1. rock-salt HfN: LDA density of states within about 0.4 eV of the Fermi energy 0.288 states/eV per atom
2. Co-Ni-Cu-Al compound Co2NiCu2Al5 (P4mm, tetragonal), substitutional Si on the Al site (site 2 of 5), dopant: Si, 20%: r²SCAN density of states within about 0.4 eV of the Fermi energy 0.267 states/eV per atom, spin polarization ratio near the Fermi energy 7.59 %, net spin magnetization integrated over the cell 1.146 Bohr magnetons, maximum site-projected spin moment 0.780 Bohr magnetons
3. filled skutterudite LaFe4P12: r²SCAN density of states within about 0.4 eV of the Fermi energy 0.286 states/eV per atom
4. SnPtTe4 (tin platinum telluride) (P2/m, monoclinic): TPSS density of states within about 0.4 eV of the Fermi energy 0.393 states/eV per atom
5. Ag-Cu-Al compound AgCu2Al3 (P2/m, monoclinic), neutral Ag vacancy, 36-site supercell: WC density of states within about 0.4 eV of the Fermi energy 0.324 states/eV per atom
6. Hf6O (hafnium oxide) (P-31c, trigonal), substitutional C on the O site, dopant: C, 25%: LDA density of states within about 0.4 eV of the Fermi energy 0.657 states/eV per atom
7. Ta-Mo-Cu-Al compound TaMoCuAl5 (P4/mmm, tetragonal): GGA-PBEsol density of states within about 0.4 eV of the Fermi energy 0.364 states/eV per atom
8. Li-Cd-Pb compound Li2CdPb (Fm-3m, cubic), substitutional Al on the Cd site, 1/8 substitution: GGA-PBEsol (remark: doubtful) density of states within about 0.4 eV of the Fermi energy 0.262 states/eV per atom
9. Mg-Ni-Ga compound MgNi2Ga (Fm-3m, cubic), substitutional Mn on the Mg site, 1/8 substitution: GGA-PBEsol density of states within about 0.4 eV of the Fermi energy 0.581 states/eV per atom, spin polarization ratio near the Fermi energy -5.68 %, net spin magnetization integrated over the cell 4.298 Bohr magnetons, maximum site-projected spin moment 3.234 Bohr magnetons
10. GaBSb2 (P3m1, trigonal), neutral Ga vacancy (site 2 of 2), 32-site supercell: r²SCAN density of states within about 0.4 eV of the Fermi energy 0.144 states/eV per atom
11. Ti2Mo2C3 (titanium molybdenum carbide) (R3m, rhombohedral): LDA density of states within about 0.4 eV of the Fermi energy 0.501 states/eV per atom
12. MoVS4 (P-6m2), neutral V vacancy, 24-atom cell: LDA density of states within about 0.4 eV of the Fermi energy 0.296 states/eV per atom
13. Hf2SSe2Te (Pm, monoclinic), neutral Se vacancy (site 1 of 2), 24-site supercell: LDA density of states within about 0.4 eV of the Fermi energy 0.326 states/eV per atom
14. GeSi4C (Imm2, orthorhombic), neutral C vacancy, 30-site supercell: LDA density of states within about 0.4 eV of the Fermi energy 0.181 states/eV per atom
15. ordered Sn0.5Si2.5C (P-42m, tetragonal): GGA-PBEsol density of states within about 0.4 eV of the Fermi energy 0.378 states/eV per atom, maximum zone-centre vibrational frequency of the computational cell 839.7 1/cm
16. Al-Ag-Cu compound AlAgCu2 (P2/m, monoclinic): GGA-PBEsol density of states within about 0.4 eV of the Fermi energy 0.283 states/eV per atom